Calculated properties

At the LAK on r2SCAN geometries level, a Ga atom (bonded to 4 O; to 5 O without the defect; 2.88 Å from the defect) at an O vacancy holding two H (charge +2; as one H on metal and a hydroxyl; the missing O was bonded to 3 In and 1 Zn; nearest metals Zn at 1.9 Å, In at 2.1 Å, In at 2.2 Å, Ga at 3.7 Å and In at 3.8 Å) in amorphous phase of In-Ga-Zn-O with 2:1:2 cation stoichiometry (remark: such values missed their lab check; a learned potential made the glass) shows a quadrupole coupling C_Q of ⁷¹Ga of 22.2 MHz.
According to LAK on r2SCAN geometries, a Zn atom (bonded to 4 O; 3.27 Å from the defect) at interstitial H (charge -1; as a hydroxyl; nearest metals Zn at 2.3 Å, Ga at 2.4 Å, Zn at 2.9 Å, Ga at 2.9 Å and Ga at 3.1 Å) in amorphous Ga-Zn-O with Ga:Zn = 2:1 (remark: such values missed their lab check; a learned potential made the glass; metals trap two of the electrons; includes a lasting rearrangement of the glass) has a quadrupole coupling C_Q of ⁶⁷Zn of -11.4 MHz.
At the rev-vdW-DF2 level, gaseous CdC13H31NP2Se2, the monomer of Cd2(C12H28NP2Se2)2(Me)2 (C12H28NP2Se2 has SMILES CC(C)P(=[Se])(N=P([Se-])(C(C)C)C(C)C)C(C)C) (from the crystal with space group P-1, 1 formula unit per primitive cell) shows a dipole moment of 5.56 D.
At the RPBE//rev-vdW-DF2 level, N2 on rhodium(111) with a Me-amd precoverage of 2.5 per nm² (1.57 nm² cell, Me-amd: N,N'-dimethylacetamidinate) (remark: the same calculation in rev-vdW-DF2 missed its lab check on clean surfaces) shows an adsorption energy (negative if bound) of -0.08 eV.
At the DFT-r2SCAN level, the I interstitial in intermetallic Ni2Al3 [P-3m1, no. 164] (competing low-energy geometry, I_Al plus the kicked-out Al in an off-lattice position, I coordination: 5 Ni + 6 Al, d(I–nearest ideal Al site) = 0.28 Å) (remark: not checked against measurements; the lowest interstitial has a host atom off its site, which may take a high barrier to reach) shows a relative energy (above r2SCAN's most stable site, which has I next to 6 Ni and 6 Al, host Al displaced off the lattice sites; without zero-point energy) of 0.21 eV.
At the PBEsol on r2SCAN+rVV10 geometries level, a freestanding anatase (I41/amd) TiO2 (101) slab with 6 cation layers (bare 2×1 supercell of 39 Å² with 2 Ga substituting for Ti and 1 O vacancy, dopants in cation layer 2 from the surface) (remark: the same calculation in r2SCAN+rVV10 missed its lab check) shows a segregation energy from the film's middle (negative if favorable) of -0.002 eV per Ga.
According to TASK, an interface-adjacent O vacancy for o-HfO2(100) on a-Al2O3 (5.8 Å into orthorhombic HfO2 from interface 2, site bonded to 3 Hf) (remark: one site in one model; shallow levels aren't counted) has a stable charge with the Fermi level at the VBM of orthorhombic HfO2 of 2 e and a stable charge with the Fermi level at the CBM of orthorhombic HfO2 of -2 e.
At the r2SCAN+rVV10 level, the etch step (*Si)2(*SiI)SiI + HF(g) → (*Si)2SiIF + *SiHI (HF breaking the Si-Si dimer bond) on Si(100)-(2×1), with one I on each dimer atom (1.18 nm² cell) (remark: includes the strain of a crowded layer) shows a zero-point correction to the activation barrier (from the adsorbed state) of -0.12 eV, a zero-point correction to the transition-state energy (relative to the separated reactants) of -0.09 eV, a zero-point correction to the adsorption energy before reaction of 0.03 eV and a zero-point correction to the reaction energy (from the separated reactants to the product) of 0.03 eV.
At the ωB97M-V//ωB97X-D3(BJ) level, the gas-phase dissociation CrCpF⁻ → CrF + Cp⁻ (remark: not checked against measurements) shows a dissociation energy at 0 K of 2.24 eV.
At the transition-state theory on r2SCAN+rVV10 with PBEsol's prefactor level, a lone Zn adatom at a square-microfaceted A step on Ru(0001) (remark: this method missed its lab check on barriers; the slab's magnetism may be an artefact; only a scale, as the barrier is under 3 kT) shows a rate per path of hopping on the terrace (100 °C) of 9.4e+10 s⁻¹, a rate per path of hopping on the terrace (250 °C) of 2.2e+11 s⁻¹ and a rate per path of hopping on the terrace (400 °C) of 3.6e+11 s⁻¹.
According to DFT-r2SCAN, a Ga atom (bonded to 4 O; 3.20 Å from the defect) at an O vacancy holding one H (charge +1; as H on metal; the missing O was bonded to 1 In and 2 Ga; nearest metals Ga at 1.8 Å, Ga at 1.9 Å, In at 2.4 Å, Ga at 3.2 Å and Ga at 3.5 Å) in amorphous phase of In-Ga-Zn-O with 1:4:1 cation stoichiometry (remark: such values missed their lab check; a learned potential made the glass) has a quadrupole coupling C_Q of ⁷¹Ga of -13.8 MHz and a field-gradient asymmetry η of 0.41.
According to HSE06 on r2SCAN geometries, the recoil ejection of Zn from the surface of hydroxylated wurtzite ZnO(0001), with 5.6 bridging OH per nm² (Zn atom 2.37 Å below the topmost atom, with 4 Zn-O bonds to the surface, recoil along the outward surface normal, 1.08 nm² cell, 0 K) (remark: not checked against measurements) has a frozen-atom removal energy (to take neutral Zn far away with every atom frozen) of 7.97 eV.
According to dielectric-dependent r2SCAN hybrid on r2SCAN geometries, Zn interstitial at the As-core 30° Shockley partial dislocation in aluminum arsenide (AlAs) [F-43m, no. 216] (Burgers vector 1/6⟨112⟩, line along ⟨110⟩, glide plane (111), core structure: glide set, with its core atoms paired along the line, one defect per 16.1 Å of line) (remark: the same calculation in r2SCAN missed its lab check in Si) has a binding energy to the dislocation (positive if they attract, Fermi level at mid-gap, charge 0 at the core and +2 in the bulk) of 2.43 eV.
At the HISS level, In on Ge's site next to a vacancy of Ge in diamond-cubic Ge [Fd-3m] (net spin 1 μB at charge -2 and 0 μB at charge -3) (remark: it has rearranged away from the named sites; this method missed its lab check) shows a transition level above valence band (-2/-3) of 0.71 eV and a transition level below conduction band (-2/-3) of 0.35 eV.
According to PBE0-D3(BJ), the gas-phase reaction Ru(Me-amd)2 + H2O → Ru(OH)(Me-amd) + HMe-amd (Me-amd: N,N'-dimethylacetamidinato) (remark: not checked against measurements) has a reaction entropy at 298 K and 1 bar of 51 J/(mol K).
According to transition-state theory on RPBE//r2SCAN+rVV10, the reaction O-VO(OiPr)2* + H2O → O-VO(OH)(OiPr)* + iPrOH (co-reactant's ligand exchange; following O-H* + VO(OiPr)3 → O-VO(OiPr)2* + iPrOH; the grafted V is bonded to one O of the surface) on α-cristobalite SiO2(101) with 4.9 single silanols per nm² (1.63 nm² cell) (remark: r2SCAN+rVV10 missed its lab check on barriers; the reference surface relaxed to a lower form) has a log10 of the rate constant of crossing the barrier in s⁻¹ (from the adsorbed state, 300 °C) of 2.3 and a log10 of the rate constant of crossing the barrier in s⁻¹ (from the adsorbed state, 400 °C) of 3.6.
According to DFT-r2SCAN, Mg-doped Σ5 (310)[001] symmetric tilt grain boundary of bcc W (solute at the most compressed W site of the GB, 1 atom per 0.79 nm²) (remark: this method missed its lab check) has a segregation energy from a substitutional site in bulk W (negative if bound) of 0.17 eV.
According to HSE06-D3(BJ)//r2SCAN+rVV10, the reaction Cl* + H* → HCl(g) (recombinative desorption) at two top atoms that face each other across a trough (Ga-Cl and N-H) on GaN (10-10) surface, otherwise clean (1.32 nm² slab cell) (remark: r2SCAN+rVV10 missed its lab check on barriers; no saddle was found) has an activation barrier of 2.95 eV.
At the HSE06 + one-dimensional multiphonon theory level, the P-vacancy pair (P(C)–V(C)) in 4H-CSi (hexagonal and quasi-cubic C sites, net spin 1 μB at charge +2 and 0 μB at charge +1, metastable configuration at charge +2) (remark: such values missed their lab check badly, and real capture can be far faster) shows a direct multiphonon capture cross-section at 300 K (hole capture at charge +1) of 1.7e-17 cm², a direct multiphonon capture cross-section at 150 K (hole capture at charge +1) of 2.3e-18 cm², a direct multiphonon capture cross-section at 450 K (hole capture at charge +1) of 4.8e-17 cm², a direct multiphonon capture coefficient at 300 K (hole capture at charge +1) of 1.6e-10 cm³/s and an activation energy of the capture cross-section near 300 K (hole capture at charge +1) of 0.07 eV.
According to DFT-r2SCAN, aluminum nitride (AlN) [F-43m, no. 216] ([100] tensile deformation with full transverse and shear relaxation) has a strain energy (at 15% tensile strain) of 176.7 meV/atom, a strain energy (at 17.5% tensile strain) of 244.8 meV/atom and a strain energy (at 20% tensile strain) of 323.9 meV/atom.
According to harmonic transition-state theory on RPBE//rev-vdW-DF2, the decomposition of AlH(CH3)2* to Al(CH3)2* + H* over aluminum-terminated Al3Ta(110) with preadsorbed iodine (5.7 atoms/nm²) (simulation cell of 1.4 nm² in the surface plane) (remark: an adsorbed state may be short-lived) has a log10 of the forward rate constant in s⁻¹ (200 °C) of 7.1, a log10 of the forward rate constant in s⁻¹ (300 °C) of 8.0, a log10 of the forward rate constant in s⁻¹ (400 °C) of 8.6 and a log10 of the backward rate constant in s⁻¹ (300 °C, per site at unit coverages) of -0.4.
According to PBEsol ΔSCF on r2SCAN+rVV10 geometries, an O atom (in C7H12HfNO; bonded to H and Hf, and to La of the surface; accepting an H bond from O) of the adsorbed product of the step O-Hf(C5H5)(NMe2)2* + H2O → O-Hf(C5H5)(NMe2)(OH)* + HNMe2 (earlier: HfCp(NMe2)3 binds at O-H and loses NMe2 as HNMe2) on hydroxyl-terminated hexagonal La2O3(0001) with a surface OH density of 10.0 nm⁻² (surface coverage 0.83 nm⁻²) (remark: not checked against measurements; one of several forms of this termination; the surface is metastable, as it has a lower form; the product may have lower forms; a little less sure, as it converged slowly) has a core-level O 1s binding-energy shift (relative to O bonded to 2 H in gaseous H2O) of -4.85 eV.
At the r2SCAN molecular dynamics level, one impact of a neutral 75 eV Ar atom on fluorinated monoclinic HfO2(-111), with 18.3 F per nm² (incident along the normal, aimed at a point 0.1 Å from the highest atom, which is F, on a line that passes 0.08 Å from F 1.8 Å above the top and 0.69 Å from Hf at the top, slab at 0 K, depths below the host's highest atom, negative above it) (remark: one trajectory, not a mean) shows a distance from the projectile to its nearest atom (at 56.8 fs) of 2.58 Å, a distance from the projectile to its nearest atom (at 98.3 fs) of 2.78 Å, a distance from the projectile to its nearest atom (at 139.5 fs) of 2.98 Å and a distance from the projectile to its nearest atom (at 181.9 fs) of 3.36 Å.
According to DFT-PBEsol, the B-vacancy pair (B(i)–V(Au)) in Au [Fm-3m, no. 225] (remark: not checked against measurements) has a formation energy relative to that of B's most stable site of 0.49 eV.